DFT results

Compound & Symmetry & Functional & Remark & Average v$_F$ [10⁵ m/s] \\
\hline
SiPt & Pmma, #51 & LDA & doubtful & 6.520 \\